| formula | symmetry | system | functional | result |
|---|---|---|---|---|
| ZrSnO4 | Cmmm | under 8 GPa pressure | HSE06 | largest Zr–ligand distance in the first coordination shell 2.076 Å; ΔV/V0 -3.458 % |
| Rb2ZrClI3Br2 | Cm | ε_[001] = +3%, uniaxial | r²SCAN | largest Zr–ligand distance in the first coordination shell 2.897 Å; average transverse strain -0.729 % |
| ZrS3 | P2_1/m | ε_[100] = -2%, uniaxial | HSE06+D3 | largest Zr–ligand distance in the first coordination shell 2.678 Å; average transverse strain 0.321 % |